{"formula": "a C dangling bond (backed by three Si) with added O near the interface of SiO2 on the polar faces of 4H-SiC", "case": "1.0 Å into the 4H-SiC from interface 2, the C face, (000-1), of 4H-SiC against SiO2", "xc": "TASK", "remark": "one site in one model; shallow levels aren't counted; a lower structure may be missing; the passivant also bonds to other atoms", "trap charge state in equilibrium with E_F at E_v of 4H-SiC [e]": 1, "stable charge state at the CBM of 4H-SiC [e]": -1}